DFT results

Task: estimate the r2SCAN meta-GGA result for Ca2YbO3 (space group P-3m1).
Answer: cell volume per atom 13.8 A^3/atom

Task: estimate the G0W0 from r²SCAN result for Na2TiTeO6 (space group R3).
Answer: minimum vertical gap from one-shot GW before the excitonic correction 5.45 eV

Task: estimate the the Boltzmann equation for a metal (r²SCAN, scaled by Ziman's formula, with PBEsol's spin-orbit correction) result for La3SbO (space group #221).
Answer: ρ_ph(77 K) from Ziman's resistivity formula 11.70 uOhm cm

Task: estimate the r²SCAN+rVV10 result for In2Sc3Te6 (space group #12).
Answer: formation enthalpy -1.06 eV atom⁻¹